First-principles data

r2SCAN run on Mg3NF3 [No. 221] finished: density = 3.21 g/cm³, energy above competing phases = -15 meV/atom, cohesive energy = 4.61 eV/atom; vs measured: density = 3.18 g/cm³ (cubic, X-ray density, powder X-ray diffraction)